First-principles data

Calculations on fluorinated m-HfO2(-111) (18.3 F/nm²) with adsorbed H2S (associative (non-dissociative) adsorption at 0.76 nm⁻²) with RPBE-D3//r2SCAN+rVV10 (remark: not checked against measurements; the surface is metastable, as it has a lower form; a bond of the surface opens) yield an adsorption energy (negative if bound) of -0.38 eV. With transition-state theory on optB88-vdW//r2SCAN+rVV10, we obtain for the reaction Ru(C6H6)(chd) → Ru(C6H6)* + chd (with further changes of bonds; Ru(C6H6)(chd) = (benzene)(1,3-cyclohexadiene)ruthenium) on amorphous Al2O3 surface bearing 7.2 OH groups per nm² (supercell area 1.11 nm², p_gas = 10 Pa) (remark: r2SCAN+rVV10 missed its lab check on sticking probabilities; a lower path may exist; crowded by its periodic images; includes a surface proton's move; one patch of a glass that a learned potential made; other bonds change too; the slab has a lower form; with estimated vibrations) a log10(r_net / s⁻¹) per site at 150 °C, competing reactions neglected of -13.5, a log10(r_net / s⁻¹) per site at 250 °C, competing reactions neglected of -11.4, a log10(r_net / s⁻¹) per site at 350 °C, competing reactions neglected of -9.9 and a log10(r_net / s⁻¹) per site at 450 °C, competing reactions neglected of -8.9. With one-shot HSE06 on r2SCAN+rVV10 orbitals and geometries, we obtain for a (0001)-cut slab of B4 (wurtzite, P63mc) ZnO with 6 cationic layers and vacuum on both sides (2×2 periodicity, ion pairs adsorbed at 2 per 36 Å², NH2⁻ on the positive side and H⁺ on the negative side) (remark: not checked against measurements; sensitive to the arrangement of H; the k-mesh can miss a band edge) a χ (bulk CBM, P⁺ surface) of 3.13 eV and an E_vac − E_CBM(bulk) at the negative polar face of 3.33 eV. With HSE, we obtain for Rh_Si in 3C-SiC in F-43m (most stable geometry for each charge state) (remark: the spin is unsure; not checked against measurements) a formation enthalpy change ΔHf of the defect (q = -1, EF = E_VBM) at +1.5% hydrostatic volumetric strain of -127 meV. Calculations on an As atom (bonded to 4 Al at 2.46 Å; 2.1 Å into the AlAs from the interface) in a stack of pseudomorphic AlAs on GaAs(001) with HSE06 ΔSCF (remark: atoms' shifts narrowly missed their lab check; one small model of the interface; includes this model's interface dipole) yield an EB − ⟨EB⟩ for As 3d (average taken inside the GaAs) of -0.12 eV. Calculations on extra O atom at an interstitial site near the amorphous SiO2/amorphous InGaZnO4 interface (0.4 Å into the amorphous InGaZnO4 from interface 2, bonded to 1 O + 1 Si at charge +1, bonded to 1 Si + 1 Zn at charge -2) with HSE (remark: one site in one model; a metastable level; the glass itself may hold the carrier; the defect moves or rebonds away from this site; this method missed its lab check; includes rebonding) yield a ΔQ (0/-1) of 17.6 amu^½ Å. With PBEsol ΔSCF on r2SCAN geometries, we obtain for interstitial H next to interstitial H in HfZrO4 in Pc (polar orthorhombic phase, Hf and Zr in alternate (001) planes, charge 0, atom: O with 2 Hf at 2.14 to 2.32 Å and 2 Zr at 2.18 to 2.20 Å, 2.3 Å from the defect) (remark: such values missed their lab check) an O 1s XPS chemical shift vs. the equivalent site in the defect-free crystal of -0.17 eV and an O 1s core-level shift with respect to the site-averaged pristine bulk value of 0.05 eV. Calculations on the elementary step CCHCHC* + * → CCHCC* + H* on Rh(211) with rev-vdW-DF2 yield a C-H bond length in the transition state (breaking bond) of 1.64 Å, an abs(ν_imag) at the TS, rigid slab of 794 cm^-1, a total net Bader charge of the adsorbed species in the TS geometry of -0.86 e and a zero-point energy correction to the forward activation energy of -0.21 eV. With ωB97M-V//ωB97X-D3(BJ), we obtain for gaseous WH4 (name: tungsten tetrahydride) (remark: the singlet is spin-contaminated, so the true gap is probably about twice this) a ΔE_elec(singlet − triplet) of 0.40 eV. With ωB97M-V//ωB97X-D3(BJ), we obtain for the gas-phase ion-pair formation e⁻ + ZrF(NMe2)2 → Zr(NMe2)2⁺ + F⁻ + e⁻ (remark: not checked against measurements) a thermochemical threshold at 0 K of 9.07 eV. With rev-vdW-DF2, we obtain for the band of the O-H stretch of OH bonded to two Zr (one mode per cell) at the reacting site before the step O-H* + SiMe3(NMe2) → O-SiMe3* + HNMe2 on hydroxyl-covered monoclinic ZrO2(-111) with 4.5 bridged OH groups per nm² (supercell cross-section 1.3 nm²) (remark: such values missed their lab check in r2SCAN+rVV10) a harmonic frequency ω of 3652 cm^-1. With HSEsol, we obtain for Y on In's site in bixbyite In2O3 in Ia-3 (in its lowest form at each charge) (remark: not checked against measurements) a minimum principal component of the elastic dipole tensor for q = 0 (positive = expansive) of 3.7 eV, a middle principal value of the elastic dipole tensor Pij at q = 0 (positive = expands the crystal) of 5.5 eV and an elastic dipole tensor, max. principal value (q = 0, > 0 for expansion) of 6.3 eV. With r2SCAN + spin-orbit coupling + Boltzmann transport with a constant mean free path, we obtain for L12 Pt3In (r2SCAN-relaxed structure) (remark: not checked against measurements) a [ρ(B) − ρ(0)]/ρ(0) (orbital, B ⊥ J, mean of three axes, Bλ = 100 T nm) of 0.64 %, a [ρ(B) − ρ(0)]/ρ(0) (orbital, B ⊥ J, mean of three axes, Bλ = 1000 T nm) of 27 %, a longitudinal orbital magnetoresistance Δρ/ρ at Bℓ = 100 T nm, averaged over three axes of 0.33 % and a longitudinal orbital magnetoresistance Δρ/ρ at Bℓ = 1000 T nm, averaged over three axes of 16 %. With PBEsol (partly with r2SCAN force constants) + T-matrix and Boltzmann transport, we obtain for Ga on Sn's site in rutile SnO2 in P42/mnm (charge -1, no free-carrier scattering, 1e20 defects/cm³) (remark: the same calculation in r2SCAN missed its lab check on dopants that give free carriers; the defect's scattering is probably a little low) a lattice thermal conductivity perpendicular to the c axis at 300 K of 30.5 W m⁻¹ K⁻¹ and a phonon thermal conductivity parallel to the c-axis at T = 300 K of 44.7 W m⁻¹ K⁻¹. With r2SCAN+rVV10, we obtain for BuNH2 adsorbed on amorphous SiO2 with 4.1 Si-CH3 per nm² (associative (non-dissociative) adsorption at 0.69 nm⁻²) (remark: one small patch, and a learned potential made the glass) a shortest non-bonded adsorbate H to surface O distance of 2.47 Å. Calculations on an O atom (bonded to 2 Ga and 1 Zn; 3.84 Å from the defect) at interstitial H (charge +1; as a hydroxyl; nearest metals Ga at 2.5 Å, Zn at 2.7 Å, In at 2.9 Å, Ga at 3.0 Å and In at 3.0 Å) in low-density amorphous InGaZnO4 (5.24 g/cm³) with HSE06 on r2SCAN geometries (remark: such values missed their lab check; a learned potential made the glass) yield an electric quadrupole coupling constant C_Q of the O-17 nucleus of 6.02 MHz.